1. (010)-oriented monoclinic ordered In<sub>0.4</sub>Al<sub>0.6</sub>As surface in Cm, #8, 8.3 Å film: LDA E<sub>vac</sub> − E<sub>CBM</sub> 4.3 eV